Crystal  Space group  Theory  Resistivity at 300 K [μΩ cm]
MgAg2  No. 63  GGA-PBEsol  4.0